Simulation summary

F6InMgTlZn (F-43m) was studied in AM05+U, where its computed band gap equals 2.9 eV.

Within OFR2, NbSiY (P4/nmm) (remark: doubtful: it includes the strain energy of another functional's geometry) is found to have an enthalpy of formation of -0.7 eV/atom.

InMg2Rh3 (P4/mmm) was studied in PET-OMat-S (machine-learned potential), where its bulk modulus B0 equals 122 GPa.

Within SevenNet-l3i5+D3(BJ) (machine-learned potential), NNbO2Sr (I4cm) (-0.5% uniaxial strain along [110]) (remark: without LO-TO splitting) is found to have a highest-frequency Γ mode without LO–TO splitting of 891 cm-1.

LuScO2BrCl (Pmm2) was studied in DD-RSH-CAM, where its computed direct gap Eg,dir equals 7.003 eV.

AsBGaSb (Cc) was studied in r²SCAN-L, where its me* equals 0.28 mₑ.

RbMgTlF4 (I4mm) was studied in r²SCAN+D4, where its average volume per atom equals 16 Å³/atom.

HfMnN2 (P3m1) (on the lattice of ZnHfN2) was studied in SCAN+rVV10, where its magnetic moment per atom equals 1.2 Bohr magnetons per atom.

Within r2SCAN, PbNb2O6 (C2/m) is found to have a computed band gap of 2.9 eV.

Cd2Hg2Se5Zn (Cm) (-1.5% biaxial strain in the (001) plane) was studied in Stillinger-Weber (force field), where its lowest ω_opt(Γ) (< 0 if imaginary) equals 52.78 cm-1.

m-O2Zr (-3.6% uniaxial strain along [010]) was studied in rigid-ion Morse (force field), where its ΔE vs. the undeformed cell equals 8.359 meV per atom and its uniaxial stress (tension positive) equals -7.098 GPa.

Within r²SCAN+rVV10, 1T-HfSe2 (P-3m1) (-0.75% biaxial strain in the (0001) plane) is found to have an average volume per atom of 25 Å³/atom.

CdKNaS2 (P2/c) (on the lattice of KAgCdS2) was studied in HSE06, where its computed band gap equals 2.4 eV.

Ga2LaLu2 (I4/mmm) was studied in PBEsol, where its lowest ω_opt(Γ) (< 0 if imaginary) equals 58.55 cm-1.

AuBa2P (R-3m) was studied in PET-OMAD-S (machine-learned potential), where its elastic stiffness c44 equals 21.79 GPa, its Poisson's ratio from the Hill-averaged bulk and shear moduli equals 0.283, its polycrystalline P-wave velocity equals 2.781 km/s, its polycrystalline transverse sound velocity equals 1.530 km/s and its Debye temperature (elastic) equals 155.3 K.

Experiment gives CdCu2S4Sn (I-42m) a band gap of 1.24 eV (stannite, 300 K, direct, average or recommended value). stannite CdCu2S4Sn was studied in mTASK, where its computed band gap equals 0.8 eV.